crystal & symmetry & theory & mean distance from Re to its 7 nearest neighbours [Å] \\
\hline
FeRe₃B₄ & #6 & r2SCAN & 2.311 \\